DFT results

According to r2SCAN+D3(BJ)-ATM, C10H6Cl2N2S2 (P-1) (at 1 GPa) has an effective mass of electrons of 0.86 m_e. According to HSE12s+SOC, tetragonal Hg2 O7 Zn5 (I-4m2, No. 119) has an effective mass of electrons of 0.23 m_e. At the mTASK level, C3H7NO2 (P-1) (at 2 GPa) shows an effective mass of electrons of 4.24 m_e. According to AK13, hexagonal tungsten(IV) selenide (P-6m2, No. 187) (at 8 GPa) has an effective mass of electrons of 0.55 m_e.